{"compound": "Au2 Cd3 Ni3", "space_group": "Pmmm", "system": "+1.6% biaxial strain in the (001) plane, other dimensions held", "method": "DFT (r2SCAN)", "energy relative to the unstrained cell [meV/atom]": 6.791, "mean in-plane stress, positive in tension [GPa]": 4.246}
{"compound": "ZnO", "space_group": "P4/mmm", "system": "+2.4% biaxial strain in the (001) plane", "method": "rVV10", "energy relative to the unstrained cell [meV/atom]": 23.00, "mean in-plane stress, positive in tension [GPa]": 9.977}
{"compound": "enargite Cu3AsS4", "system": "-1.5% biaxial strain in the (001) plane", "method": "PET-MAD-S 1.6 (machine-learned potential)", "energy relative to the unstrained cell [meV/atom]": 4.320, "mean in-plane stress, positive in tension [GPa]": -2.594}
{"compound": "marcasite-type ruthenium diphosphide", "space_group": "Pnnm", "system": "+3% biaxial strain in the (100) plane, other dimensions held", "method": "DFT-PBEsol", "energy relative to the unstrained cell [meV/atom]": 34.87, "mean in-plane stress, positive in tension [GPa]": 12.30}
{"compound": "ordered Ti0.5Zr0.5S2", "space_group": "P-3m1", "system": "+2.4% biaxial strain in the (0001) plane", "method": "r2SCAN+D3(BJ)", "energy relative to the unstrained cell [meV/atom]": 11.94, "mean in-plane stress, positive in tension [GPa]": 3.803}
{"compound": "Ge2SbAsTe5", "space_group": "P3m1", "system": "-2.4% uniaxial strain along [1-100]", "method": "rev-vdW-DF2", "energy relative to the unstrained cell [meV/atom]": 3.510, "uniaxial stress, positive in tension [GPa]": -1.631}
{"compound": "silicon(IV) oxide", "space_group": "C2", "system": "-1.5% biaxial strain in the (001) plane", "method": "PET-OMat-S+D3(BJ) (machine-learned potential)", "energy relative to the unstrained cell [meV/atom]": 2.525, "mean in-plane stress, positive in tension [GPa]": -1.397}
{"compound": "Nb3 S7 Se1 W1", "space_group": "P3m1", "system": "+1% biaxial strain in the (0001) plane", "method": "PBE+D3(BJ)", "energy relative to the unstrained cell [meV/atom]": 2.454, "mean in-plane stress, positive in tension [GPa]": 2.337}
{"compound": "tetragonal perovskite strontium zirconium trioxide", "system": "+2.4% biaxial strain in the (001) plane", "method": "CHGNet 0.3.0+D3(BJ) (machine-learned potential)", "energy relative to the unstrained cell [meV/atom]": 11.79, "mean in-plane stress, positive in tension [GPa]": 5.569}
{"compound": "ordered Cd0.5Hg0.5Se", "space_group": "R3m", "system": "-2% biaxial strain in the (0001) plane", "method": "DFT (r2SCAN)", "energy relative to the unstrained cell [meV/atom]": 6.456, "mean in-plane stress, positive in tension [GPa]": -1.698}
{"compound": "galena (lead monosulfide)", "system": "+1.5% biaxial strain in the (001) plane, other dimensions held", "method": "optB86b-vdW", "energy relative to the unstrained cell [meV/atom]": 5.204, "mean in-plane stress, positive in tension [GPa]": 2.148}
{"compound": "Co1 Cu1 Ni2", "space_group": "R3m", "system": "+2.4% uniaxial strain along [11-20], other dimensions held", "method": "EAM (force field)", "energy relative to the unstrained cell [meV/atom]": 5.167, "uniaxial stress, positive in tension [GPa]": 5.825}
{"compound": "palladium diantimonide", "space_group": "C2/c", "system": "-3.6% biaxial strain in the (001) plane, other dimensions held", "method": "DFT (r2SCAN)", "energy relative to the unstrained cell [meV/atom]": 38.68, "mean in-plane stress, positive in tension [GPa]": -7.166}
{"compound": "ordered Ge1.5Si1.5N4", "space_group": "Imm2", "system": "-1% biaxial strain in the (001) plane", "method": "DFT-PBE", "energy relative to the unstrained cell [meV/atom]": 2.859, "mean in-plane stress, positive in tension [GPa]": -4.805}
{"compound": "Al1 B5 In2 N8", "space_group": "P3m1", "system": "-2% biaxial strain in the (0001) plane", "method": "MACE-MPA-0 (machine-learned potential)", "energy relative to the unstrained cell [meV/atom]": 6.948, "mean in-plane stress, positive in tension [GPa]": -6.370}
{"compound": "Hg1 P1 Se3", "space_group": "C2/m", "system": "+2% biaxial strain in the (001) plane", "method": "PET-MAD-S 1.6+D3(BJ) (machine-learned potential)", "energy relative to the unstrained cell [meV/atom]": 5.019, "mean in-plane stress, positive in tension [GPa]": 1.548}
{"compound": "AuCu9Ga2", "space_group": "P3m1", "system": "+0.8% biaxial strain in the (0001) plane", "method": "PET-OMAD-S (machine-learned potential)", "energy relative to the unstrained cell [meV/atom]": 1.210, "mean in-plane stress, positive in tension [GPa]": 1.884}
{"compound": "Nb4AlTe8", "space_group": "F-43m", "system": "+3% biaxial strain in the (111) plane, other dimensions held", "method": "PET-OMAD-S (machine-learned potential)", "energy relative to the unstrained cell [meV/atom]": 18.22, "mean in-plane stress, positive in tension [GPa]": 3.503}
{"compound": "As7 Ga3 In4", "space_group": "R3m", "system": "-3% biaxial strain in the (0001) plane, other dimensions held", "method": "SevenNet-l3i5+D3(BJ) (machine-learned potential)", "energy relative to the unstrained cell [meV/atom]": 20.36, "mean in-plane stress, positive in tension [GPa]": -4.341}
{"compound": "ordered CoGe0.5Si0.5", "space_group": "P21", "system": "-0.75% uniaxial strain along [100]", "method": "MACE-MPA-0+D3(BJ) (machine-learned potential)", "energy relative to the unstrained cell [meV/atom]": 0.610, "uniaxial stress, positive in tension [GPa]": -2.356}
{"compound": "Li2TaNbO6", "space_group": "R-3", "system": "+1.5% uniaxial strain along [1-100], other dimensions held", "method": "SevenNet-l3i5 (machine-learned potential)", "energy relative to the unstrained cell [meV/atom]": 1.871, "uniaxial stress, positive in tension [GPa]": 3.588}
{"compound": "Ge3 Si2 Sn1", "space_group": "Cc", "system": "+1.5% biaxial strain in the (001) plane, other dimensions held", "method": "PET-MAD-S 1.6 (machine-learned potential)", "energy relative to the unstrained cell [meV/atom]": 5.425, "mean in-plane stress, positive in tension [GPa]": 2.357}
{"compound": "TiVO4", "space_group": "I-4m2", "system": "+3.6% uniaxial strain along [001], other dimensions held", "method": "DFT-PBE", "remark": "doubtful", "energy relative to the unstrained cell [meV/atom]": 7.892}
{"compound": "Sb2Te3", "system": "sheet, +1% biaxial strain in its plane", "method": "PET-MAD-S 1.6 (machine-learned potential)", "energy relative to the unstrained cell [meV/atom]": 1.321, "mean in-plane stress, positive in tension [N/m]": 0.671}
{"compound": "YScSi2O7", "space_group": "C2", "system": "+1% biaxial strain in the (010) plane", "method": "DFT-PBE", "energy relative to the unstrained cell [meV/atom]": 1.840, "mean in-plane stress, positive in tension [GPa]": 2.427}
{"compound": "Cd1 I1 Mg1 P1", "space_group": "P3m1", "system": "+1% biaxial strain in the (0001) plane, other dimensions held", "method": "DFT (LDA)", "energy relative to the unstrained cell [meV/atom]": 1.927, "mean in-plane stress, positive in tension [GPa]": 1.111}
{"compound": "Ni4 Zn1", "space_group": "R-3m", "system": "-2.4% uniaxial strain along [0001]", "method": "MACE-MPA-0 (machine-learned potential)", "energy relative to the unstrained cell [meV/atom]": 5.995, "uniaxial stress, positive in tension [GPa]": -7.075}
{"compound": "Pb3Ge2Te5", "space_group": "R-3m", "system": "+2% biaxial strain in the (10-10) plane", "method": "DFT-PBEsol", "energy relative to the unstrained cell [meV/atom]": 6.182, "mean in-plane stress, positive in tension [GPa]": 1.651}
{"compound": "InGaPAs", "space_group": "R3m", "system": "+0.5% biaxial strain in the (0001) plane", "method": "PET-OMat-S (machine-learned potential)", "energy relative to the unstrained cell [meV/atom]": 0.499, "mean in-plane stress, positive in tension [GPa]": 0.614}
{"compound": "ordered ZnSe0.5Te0.5", "space_group": "R3m", "system": "+1.2% biaxial strain in the (0001) plane", "method": "DFT-PBEsol", "energy relative to the unstrained cell [meV/atom]": 1.815}
{"compound": "ordered In0.25Ga0.75N", "space_group": "Cm", "system": "+0.5% biaxial strain in the (100) plane", "method": "CHGNet 0.3.0 (machine-learned potential)", "energy relative to the unstrained cell [meV/atom]": 0.452, "mean in-plane stress, positive in tension [GPa]": 1.188}
{"compound": "Ti3CN2", "space_group": "P-3m1", "system": "+4.5% shear strain between [0001] and [11-20]", "method": "GFN1-xTB (tight binding)", "energy relative to the unstrained cell [meV/atom]": 6.463, "shear stress [GPa]": 4.842}